DFT results

- adsorbate-free Au(111), recoil ejection of Au from the surface, outward impulse perpendicular to the surface on the uppermost Au atom with 9 Au–Au bonds to the slab, recoil energy 4.587 eV, 0 K cell of area 0.87 nm², single simulation: r²SCAN molecular dynamics Au restoring force (t = 252.41 fs) 0.54 eV/Å, Au restoring force (t = 330.41 fs) 0.19 eV/Å